Simulation summary

Calculations on the reaction O-H* + AlMe3 → O-AlMe2* + CH4 (first ligand exchange) on O-terminated TiN(111) (O in all next-layer N positions) with H on one O in three (0.93 nm² cell) with r2SCAN+rVV10 yield a d(Al-O) of the new bond, product of 1.74 Å.
With r2SCAN+rVV10, we obtain for the reaction O-AlMe2* + H2O → O-AlMe(OH)* + CH4 (co-reactant's ligand exchange; following O-H* + AlMe3 → O-AlMe2* + CH4; the grafted Al is bonded to one O and one OH of the surface) on a-Ta2O5 (4.7 OH/nm²) (1.27 nm² cell) (remark: one patch of a glass that a learned potential made) a d(Al–O) of the new bond in the product of 1.73 Å and a d(H–O) of the new bond in the product of 0.97 Å.
With r2SCAN+rVV10, we obtain for the reaction AlMe3 → AlMe2* + Me* (dissociative adsorption) on bare α-quartz SiO2(0001), closed by siloxane bridges (1.44 nm² cell) (remark: another bond may react more easily; may be largely strain) a d(Al–O) of the new bond in the product of 1.99 Å and a d(C–Si) of the new bond in the product of 1.84 Å.